| Crystal | Symmetry | Method | Result |
|---|---|---|---|
| Mg2AlGaTe2Se3 | C2/m | rev-vdW-DF2 | density 4.551 g/cm3; mean distance to the closest neighbouring atom 2.609 Å; lattice parameter a 34.02 Å; length of lattice vector b 4.028 Å; unit cell dimension c 6.933 Å; β (conventional cell) 101.7 degrees |
| SrLaNSe | Pca21 | r²SCAN | density 4.959 g/cm3; mean distance to the closest neighbouring atom 2.602 Å; lattice parameter a 6.342 Å; length of lattice vector b 10.92 Å; unit cell dimension c 6.179 Å; average distance from Sr to the nearest atom 2.729 Å |
| Zr4ZnCdO | P-1, No. 2 | r²SCAN | density 7.167 g/cm3; mean distance to the closest neighbouring atom 2.378 Å; lattice parameter a 5.987 Å; length of lattice vector b 6.728 Å; unit cell dimension c 6.997 Å; average distance from Zn to the nearest atom 2.607 Å |
| Zr5SeO7 | R3m, No. 160 | r²SCAN | density 5.820 g/cm3; mean distance to the closest neighbouring atom 2.192 Å; lattice parameter a 6.657 Å; unit cell dimension c 14.43 Å; average distance d_avg from O to the 3 nearest atoms 2.174 Å; average distance d_avg from Se to the 3 nearest atoms 2.700 Å |
| Y6IrRhO14 | C2, No. 5 | PBEsol | density 6.278 g/cm3; mean distance to the closest neighbouring atom 2.075 Å; lattice parameter a 10.37 Å; length of lattice vector b 7.345 Å; unit cell dimension c 7.314 Å; β (conventional cell) 90.27 degrees |
| AuCu4Mg3Zn | Fmm2, No. 42 | r²SCAN | density 7.400 g/cm3; mean distance to the closest neighbouring atom 2.613 Å; lattice parameter a 3.752 Å; length of lattice vector b 12.03 Å; unit cell dimension c 11.72 Å; average distance d_avg from Zn to the 12 nearest atoms 2.743 Å |
| Ag2InAsSe4 | Aem2, No. 39 | HSE06 | density 5.400 g/cm3; mean distance to the closest neighbouring atom 2.526 Å; lattice parameter a 8.354 Å; length of lattice vector b 8.186 Å; unit cell dimension c 12.97 Å; average distance d_avg from As to the 4 nearest atoms 2.604 Å |
| Ge2SnClF7 | Cm, No. 8 | r2SCAN+rVV10 | density 3.861 g/cm3; mean distance to the closest neighbouring atom 1.985 Å; lattice parameter a 9.738 Å; length of lattice vector b 7.094 Å; unit cell dimension c 5.563 Å; β (conventional cell) 104.6 degrees |